Computed values

According to LDA, the neutral Ca vacancy in CaMg$_2$S$_3$ (Immm, #71) (30-atom cell, from the pure elements) (remark: doubtful: it includes the strain energy of another functional's geometry) has a formation enthalpy of 7.52 eV.
According to r2SCAN, Sn substituting for Ga in Nb4GaC2P (P-6m2) (1 in 4) has a lattice parameter a of 3.246 Å, a c of 12.53 Å, a ⟨d$_{NN}$⟩ (dopant site, 6-fold coordination) of 2.893 Å and a per-atom volume change ΔV/V$_0$ of 1.334 %.